Simulation summary

| compound | symmetry | system | method | calculated band gap [eV] |
|---|---|---|---|---|
| CaIn2SnBi2 | Pmc21 | (110) surface, 12.7 Å film | HISS | 0.00 |
| MgHg4Se5 | I-4m2 | (100) surface, 4.3 Å film | BEEF-vdW | 1.22 |